* SnTi3 (I4/mmm): r2SCAN optical absorption per unit volume of a small spherical particle in water between 400 and 700 nm 15 μm²/μm³, optical absorption per unit volume of a small spherical particle in water between 700 and 1350 nm 4.3 μm²/μm³
* PtPdHf2 (Amm2): r2SCAN optical absorption per unit volume of a small spherical particle in water between 400 and 700 nm 18 μm²/μm³, optical absorption per unit volume of a small spherical particle in water between 700 and 1350 nm 4.8 μm²/μm³
* La2Ru12P7 (P-6): r2SCAN optical absorption per unit volume of a small spherical particle in water between 400 and 700 nm 11 μm²/μm³, optical absorption per unit volume of a small spherical particle in water between 700 and 1350 nm 3.8 μm²/μm³
* CoMg3Sc4 (P4/mmm): r2SCAN optical absorption per unit volume of a small spherical particle in water between 400 and 700 nm 22 μm²/μm³, optical absorption per unit volume of a small spherical particle in water between 700 and 1350 nm 6.7 μm²/μm³
* IrNi2La (R3m): r2SCAN optical absorption per unit volume of a small spherical particle in water between 400 and 700 nm 15 μm²/μm³, optical absorption per unit volume of a small spherical particle in water between 700 and 1350 nm 3.4 μm²/μm³
* Y3Mg3PdPt2 (P-62m): r2SCAN optical absorption per unit volume of a small spherical particle in water between 400 and 700 nm 25 μm²/μm³, optical absorption per unit volume of a small spherical particle in water between 700 and 1350 nm 6.2 μm²/μm³
* Ba8Bi4O3 (I4/mmm): r2SCAN+rVV10 optical absorption per unit volume of a small spherical particle in water between 400 and 700 nm 8.6 μm²/μm³, optical absorption per unit volume of a small spherical particle in water between 700 and 1350 nm 11 μm²/μm³
* Ag4Mg2La (I4/mmm): r2SCAN optical absorption per unit volume of a small spherical particle in water between 400 and 700 nm 25 μm²/μm³, optical absorption per unit volume of a small spherical particle in water between 700 and 1350 nm 4.7 μm²/μm³